Compound	System	Method	Mo 3d5/2 core-level binding energy relative to EF (calibrated against one experimental peak) [eV]	Mo 3d5/2 BE shift from the substrate signal [eV]	Initial-state contribution to the Mo 3d5/2 core-level shift relative to the substrate peak [eV]	Mo 3d5/2 core-level shift from the substrate line (final-state part only) [eV]
Mo(110), with half a layer of O in threefold hollows (2×1)	surface Mo atom (bonded to O and 10 Mo, and to O of the adsorbate; 1.1 Å below the adsorbate-free surface's top heavy atom) beside intact adsorbed iPrOH, coverage 0.89 per nm²	r²SCAN ΔSCF on r²SCAN+rVV10 geometries	228.19	0.30	0.43	-0.13